amorphous SiO₂ terminated with free OH groups at 1.4 per nm², etch step (*O)3Si(OH) + HF(g) + NH3(g) → (*O)2SiF(OH) + *OH + NH3(g) (HF breaking the Si-O back bond, with NH3 as the proton's relay), at the Si that starts bonded to O at 1.62, O at 1.63, O at 1.65 and O at 1.66 Å, whose 1.66 Å bond breaks, 1.45 nm² cell; rev-vdW-DF2//r2SCAN+rVV10 (remark: not checked against measurements; one patch of a glass that a learned potential made; one site of one small amorphous model; other bonds change too; the surface is metastable, as it has a lower form); net energy change from isolated reactants to isolated products: -1.74 eV; energy required to desorb the volatile reaction product: 0.79 eV